First-principles data

Calculations on trigonal Zn₂BaAs₂ (P-3m1) with r²SCAN yield a Zn–As nearest-neighbor distance of 2.57 Å and a Ba–As nearest-neighbor distance of 3.28 Å.
Calculations on D019 Ir₃W with r²SCAN yield a compression modulus of 382 GPa.
With r²SCAN, we obtain for tetragonal HgCu₂O (I4₁/amd) an avg. Bader vol. (Cu) of 14.3 Å^3, an avg. Bader vol. (Hg) of 30.4 Å^3 and an avg. Bader vol. (O) of 10.9 Å^3.
With r²SCAN+rVV10, we obtain for rhombohedral RhCaSb₂ (R3m) a resistivity–mean free path product along the worst axis of 43.5 ×10⁻¹⁶ Ω m².
Calculations on Ba2Sr2Sb2S (I4/mmm) with r²SCAN+rVV10 shifted to the HSE06 gap yield a refractive index for 589 nm light polarised normal to the c axis of 3.63 and a refractive index nc at 589 nm of 3.40.
Calculations on hexagonal Al₃Cu₂NiZr₃ (P-62m) with r²SCAN yield a stiffness coefficient c11 of 225 GPa, a stiffness coefficient c12 of 81.1 GPa, a stiffness coefficient c13 of 107 GPa, a stiffness coefficient c33 of 192 GPa and a stiffness coefficient c44 of 113 GPa.
Calculations on Na2HgPdCl6 (P1) with r²SCAN+rVV10 yield an avg. Bader vol. (Na) of 9.4 Å^3, an avg. Bader vol. (Hg) of 21.8 Å^3, an avg. Bader vol. (Pd) of 17.7 Å^3 and an avg. Bader vol. (Cl) of 31.1 Å^3.
With r²SCAN, we obtain for rhombohedral Y₈PSe₄S₃ (R-3m) an average partial charge on yttrium by Bader partitioning of 1.72 e, an average partial charge on phosphorus by Bader partitioning of -2.23 e, an average partial charge on selenium by Bader partitioning of -1.54 e and an average partial charge on sulfur by Bader partitioning of -1.79 e.
Calculations on tetragonal BiCuBaSb (P4/nmm) with r²SCAN+rVV10 yield a density of electronic states at εF of 0.50 per eV per atom.
Calculations on trigonal Pt₂Ca₃ (P-3m1) with r²SCAN yield an imaginary dielectric function ε2 (interband only) at 0.5 eV of 27, an imaginary dielectric function ε2 (interband only) at 0.75 eV of 32, an imaginary dielectric function ε2 (interband only) at 1 eV of 41, an imaginary dielectric function ε2 (interband only) at 1.25 eV of 29, an imaginary dielectric function ε2 (interband only) at 1.5 eV of 17 and an imaginary dielectric function ε2 (interband only) at 2 eV of 6.8.
With HSE, we obtain for triclinic WAgCl₆ (P-1) a largest magnitude of the magnetisation integrated over one W-centred atomic sphere of 0.60 Bohr magnetons.
With r²SCAN, we obtain for tetragonal GaReSi (P4/nmm) an electron mass m* in the basal (ab) plane of 0.61 m_e and an effective mass of electrons along the crystallographic c axis of 0.41 m_e.
With r²SCAN+rVV10, we obtain for KLi2AcBi2 (P-3m1) a size of the Bi NMR quadrupolar coupling CQ of 62.5 MHz and a maximum bismuth nuclear quadrupole resonance (NQR) frequency of 10.4 MHz.
Calculations on orthorhombic SnGaON (Pca2₁) with r²SCAN+rVV10 yield a m*e (∥ layers) of 0.63 m_e, a m*_DOS (electrons) of 0.89 m_e, an effective DOS Nc (T = 300 K) of 2.1e+19 cm⁻³, an E_CB2 − E_CB1 of 0.23 eV, a mh* of 0.74 m_e and an in-plane hole effective mass of 2.6 m_e.
Calculations on tetragonal ScCeGe (I4/mmm) with r²SCAN yield a principal component of the electric field gradient at the scandium site of 1.41 ×10²¹ V/m², an electric field gradient asymmetry η at the scandium nucleus of 0.70, a size of the Sc NMR quadrupolar coupling CQ of 7.50 MHz, a maximum scandium nuclear quadrupole resonance (NQR) frequency of 1.52 MHz, a principal component of the electric field gradient at the germanium site of -0.93 ×10²¹ V/m² and an electric field gradient asymmetry η at the germanium nucleus of 0.00.
Calculations on orthorhombic FeZr₂Si₂ (Immm) with r²SCAN yield a Zr-4d N(EF) per eV per Zr atom of 0.61, a Fe-3d N(EF) per eV per Fe atom of 0.98 and a Si-3p N(EF) per eV per Si atom of 0.11.
Calculations on cubic PdCa₆O₈ (Fm-3m) with r²SCAN yield a conduction-band effective mass of 1.00 m_e.
With r²SCAN shifted to the HSE06 gap, we obtain for K4BiIn3O8 (R-3m) a long-wavelength index of refraction of 1.98, an ε_inf of 3.94, a real refractive index (589 nm) of 2.05, an optical anisotropy Δn in the long-wavelength limit of 0.112, an optical birefringence at 589 nm of 0.126 and an Abbe no. of 19.
With r²SCAN+rVV10, we obtain for monoclinic C₁₂H₁₆N₃O₂ (C2/c) a μ_0M_s of 0.042 T.
Calculations on MgGa2P2 (P63/mmc) with r²SCAN yield a formation energy per atom of -0.48 eV/atom.
With r²SCAN+rVV10, we obtain for K3Pr2DyTe6 (C2/m) a mean atomic volume of 36.5 Å^3/atom.
With r²SCAN + spin-orbit coupling, we obtain for langasite-type TaGa₃Ca₃Si₂O₁₄ a spin splitting ΔEVB of 12 meV, a SOC-induced conduction-band spin splitting of 2 meV and a spin-splitting parameter α of the conduction band of 0.07 eV Å.
Calculations on triclinic MgNa₃HP₂O₈ (P-1) with r²SCAN yield a hole effective mass at 4° from [110] of 1.6 m_e, a hole effective mass at 6° from [1−10] of 3.2 m_e and a hole effective mass at 4 degrees from the direction perpendicular to the ab plane of 37 m_e.
With r²SCAN, we obtain for rhombohedral PtPdLa₂ (R-3m) an imaginary dielectric function ε2 (interband only) at 3 eV of 12 and an imaginary dielectric function ε2 (interband only) at 5 eV of 6.3.